Calculated properties

clean Si(100)-p(2×2) (buckled dimers) + 0.8 HBr/nm², recoil ejection of H from the surface, kick along the outward normal to the H atom, which has 1 H-Si bond to the surface and lies 0.63 Å below the highest atom, 1.18 nm² cell at 0 K, one trajectory after a recoil of 3.687 eV by r²SCAN molecular dynamics -> strongest attractive force pulling the hydrogen atom back towards the surface 2.94 eV/Å, H height change z − z0 at the peak restoring force 0.53 Å, exit angle relative to the surface normal as the hydrogen breaks free 27 °, kinetic energy of the outgoing hydrogen atom transverse to the surface normal as it comes free 0.05 eV, E_kin of the slab at the instant the ejected H clears the surface 0.03 eV, greatest atomic displacement in the substrate at the instant the recoiling H escapes 0.07 Å